GGA-PBE run on orthorhombic ordered Ta₀.₅Nb₀.₅Sb (space group Imm2), Se_Sb center (next to 4 Nb and 2 Ta), 5.56% Se-doped finished: computed gap between filled and empty levels = 0.000 eV
GGA-PBE run on NiAs-type manganese selenide, Ag_Mn center, 1/18 substitution (remark: doubtful: the moment doesn't fit the electron count, so bands are partly filled on this k-mesh) finished: computed gap between filled and empty levels = 0.000 eV
GGA-PBE run on Ge2Si3 (space group C2/m), Co substituting for Si (site 2 of 3), 8.33% Co finished: computed gap between filled and empty levels = 0.000 eV
RPBE run on cubic SnPb₃Se₄ (space group Pm3̄m) finished: computed gap between filled and empty levels = 0.031 eV
r2SCAN+rVV10 run on cubic ordered In₀.₂₅Ga₀.₇₅Sb (space group P4̄3m), Ge_In center, 1/4 substitution finished: computed gap between filled and empty levels = 0.000 eV
PBEsol+D3(BJ) run on tetragonal ordered InP₀.₂As₀.₈ (space group I4̄), Te_As center, 25% Te-doped finished: computed gap between filled and empty levels = 0.000 eV
mBJ run on WMoTe4 (space group P-6m2), Fe substituting for Mo, 1 in 4 finished: computed gap between filled and empty levels = 0.000 eV
GGA-PBE run on orthorhombic Sn₂CSi₅ (space group Cmm2), neutral Vac_Si center (site 2 of 3), 32-atom host supercell finished: computed gap between filled and empty levels = 0.000 eV
GGA-PBEsol run on trigonal Pb₂SnS₃ (space group P3̄m1), neutral Vac_S center (next to 6 Pb), 24-atom host supercell finished: computed gap between filled and empty levels = 0.000 eV
PBE+D3(BJ) run on monoclinic ordered In₀.₅Ga₀.₅As (space group Cm) finished: computed gap between filled and empty levels = 0.031 eV
r2SCAN+D3(BJ) run on trigonal ordered Ga₀.₅Al₀.₅P₀.₅Sb₀.₅ (space group P3m1), Cd_Al center, 25% Cd-doped finished: computed gap between filled and empty levels = 0.000 eV
SCAN run on trigonal molybdenum sulfide selenide (space group P3̄m1), Bi_Mo center (next to 6 S), 25% Bi-doped finished: computed gap between filled and empty levels = 0.000 eV
PBE+rVV10L run on orthorhombic ordered Ge₀.₈₇₅Si₀.₁₂₅ (space group Pmm2), neutral Vac_Ge center (site 4 of 5), 32-atom supercell under +3% (100) biaxial strain ({110} of the parent cubic lattice) finished: computed gap between filled and empty levels = 0.000 eV
GGA-PBEsol run on VCoNiSi3 (space group R3m), Mn substituting for V, 1 in 4 (remark: doubtful: the moment doesn't fit the electron count, so bands are partly filled on this k-mesh) finished: computed gap between filled and empty levels = 0.000 eV
GGA-PBE run on tetragonal Ge₂Si (space group I4̄m2), neutral Cuᵢ center, 30-atom host supercell finished: computed gap between filled and empty levels = 0.000 eV
PBE+D3(BJ) run on MoWSe4 (space group P-6m2), neutral W vacancy, 24-atom cell (remark: doubtful: the moment doesn't fit the electron count, so bands are partly filled on this k-mesh) finished: computed gap between filled and empty levels = 0.000 eV